DFT results

Formula  Symmetry  System  Theory  Result
Ca$_2$In$_2$S$_5$  P$\bar{3}$m1  (0001) plane strained biaxially by -1.6%  PET-MAD-S 1.6+D3(BJ) (machine-learned potential)  strain energy per atom 4.081 meV per atom; ⟨σ$_∥$⟩ (tension positive) -1.674 GPa
AlB$_4$Sc  P6/mmm  2/2 superlattice  DFT (LDA)  DOS near E$_F$ (about ±0.4 eV) 0.195 states/eV per atom